Computed values

Q: What does derived from HSE06, and from the study of self-trapping (r2SCAN, with the carrier's self-interaction removed) give for rhombohedral Li4NCl (R-3m)?
A: The calculated band-gap energy reduced by the depth of the small hole polaron level is 2.16 eV.